an adatom of Re on free-standing monolayer 2H-WS2
functional: HSE06 hybrid DFT
remark: the same atoms are lower as another defect; not checked against measurements
binding energy of the free neutral atom to the sheet (positive if bound): 0.21 eV

Cl adatom on free-standing monolayer BiOCl
functional: HSE06 hybrid DFT
remark: not checked against measurements
binding energy of the free neutral atom to the sheet (positive if bound): 0.21 eV

Nb adatom on free-standing monolayer 2H-WSe₂
functional: r2SCAN+rVV10
remark: the same atoms are lower as another defect; not checked against measurements
binding energy of the free neutral atom to the sheet (positive if bound): 1.71 eV

an adatom of Pd on free-standing monolayer GaS
functional: HSE06 hybrid DFT
remark: not checked against measurements
binding energy of the free neutral atom to the sheet (positive if bound): 1.51 eV

isolated Pd adatom on an unsupported 1T-ZrSe₂ monolayer
functional: r2SCAN+rVV10
remark: not checked against measurements
binding energy of the free neutral atom to the sheet (positive if bound): 3.90 eV

single Al atom adsorbed on free-standing puckered SnSe monolayer
functional: rev-vdW-DF2
remark: a carrier spreads over the cell; its spin or shape changed in this method; not checked against measurements
binding energy of the free neutral atom to the sheet (positive if bound): 1.85 eV

Cs adatom on free-standing monolayer 2H-MoS₂
functional: HSE06 hybrid DFT
remark: depends on the cell's size; not checked against measurements
binding energy of the free neutral atom to the sheet (positive if bound): 1.83 eV